According to BEEF-vdW, La2Pd6Zn in P-3m1 (remark: doubtful: it includes the strain energy of another functional's geometry) has an energy of formation of -0.77 eV per atom. At the PET-OMAD-S (machine-learned potential) level, Li₂LuS₄Y in No. 119 shows an energy of formation of -1.82 eV per atom. According to SevenNet-l3i5 (machine-learned potential), C₂Ga₂Ti₅Zr in No. 38 has an energy of formation of -0.69 eV per atom. According to r²SCAN, AsGa₆N₃P₂ in No. 21 has an energy of formation of -0.38 eV per atom. According to MACE-MPA-0 (machine-learned potential), Al₁₂CoNi₃Ta₈ in No. 166 has an energy of formation of -0.44 eV per atom. According to PET-OMAD-S (machine-learned potential), In₂N₅Sc₂Y in No. 139 has an energy of formation of -1.09 eV per atom. According to mBEEF, BGaO₄Pb in No. 62 (remark: doubtful: it includes the strain energy of another functional's geometry) has an energy of formation of -2.09 eV per atom. According to MACE-MPA-0 (machine-learned potential), Sr6SnGeO2 in Imm2 has an energy of formation of -1.52 eV per atom. At the r²SCAN+D3(BJ) level, S₆Se₄Sn₃Ti₂ in No. 12 shows an energy of formation of -0.84 eV per atom. According to N12, Hf₂Ni₃ in No. 64 has an energy of formation of -0.42 eV per atom. According to SCAN+rVV10, Cs₂KLi₃O₁₂Se₃ in No. 44 (remark: doubtful: it includes the strain energy of another functional's geometry) has an energy of formation of -1.61 eV per atom. According to r²SCAN, BaCaSnAsP in Cmc21 has an energy of formation of -1.00 eV per atom. At the DFT-LDA level, Al₂Cu₈Ga in No. 2 (remark: doubtful: it includes the strain energy of another functional's geometry) shows an energy of formation of -0.17 eV per atom. At the MACE-MPA-0 (machine-learned potential) level, Fe₂Si₂Tm in No. 139 shows an energy of formation of -0.68 eV per atom. According to GGA-PBEsol, LaPdAuSn2 in P21/m has an energy of formation of -0.78 eV per atom. At the PET-OMat-S (machine-learned potential) level, Al₃BaCu₆Eu₂ in No. 12 shows an energy of formation of -0.24 eV per atom. According to DFT-LDA, AgCoNiSb₄ in No. 12 (remark: doubtful: it includes the strain energy of another functional's geometry) has an energy of formation of 0.02 eV per atom. According to PET-OMat-S (machine-learned potential), RuVW in No. 129 has an energy of formation of -0.08 eV per atom. According to AM05, strontia in No. 136 has an energy of formation of -2.70 eV per atom. In experiments on SrO (Fm-3m), the formation enthalpy is -3.07 eV/atom (298 K). According to DFT-LDA, CoMgSc₂ in No. 123 (remark: doubtful: it includes the strain energy of another functional's geometry) has an energy of formation of -0.25 eV per atom. According to N12, Ni₃Zr₂ in No. 64 has an energy of formation of -0.39 eV per atom. According to GGA-PBEsol, CdPb₂STe₂ in No. 164 has an energy of formation of -0.39 eV per atom. According to DFT-LDA, MgHfPt2Sb2 in I-42d (remark: doubtful: it includes the strain energy of another functional's geometry) has an energy of formation of -0.88 eV per atom. At the MACE-MPA-0 (machine-learned potential) level, a free-standing 2D crystal of HfSTe in No. 156 (1 layer) (remark: doubtful: it includes the strain energy of another functional's geometry) shows an energy of formation of -1.22 eV per atom. According to DFT-LDA, CsRbMgCrH6 in P3m1 has an energy of formation of -0.34 eV per atom. At the vdW-DF3-opt1 level, Cd₄Hg₂MgTe₈Zn in No. 1 shows an energy of formation of -0.35 eV per atom. At the BEEF-vdW level, Al₃NbTi₂ in No. 164 (remark: doubtful: it includes the strain energy of another functional's geometry) shows an energy of formation of -0.27 eV per atom. At the MS-PBEl level, AsHf₂Mg₂Sb in No. 63 shows an energy of formation of -0.48 eV per atom. At the r²SCAN level, thallium trichloride in No. 12 (remark: doubtful: it includes the strain energy of another functional's geometry) shows an energy of formation of -0.89 eV per atom. Measurements on TlCl3 (C2/m) find a formation enthalpy of -315 kJ/mol (YCl3 type). According to r²SCAN, CuSbSe in No. 62 has an energy of formation of -0.16 eV per atom. At the r²SCAN level, Ca₂Pd₃Sc in No. 123 shows an energy of formation of -0.77 eV per atom. According to vdW-DF2, Al₃As₃Ga₃P₂Sb in No. 8 has an energy of formation of -0.48 eV per atom.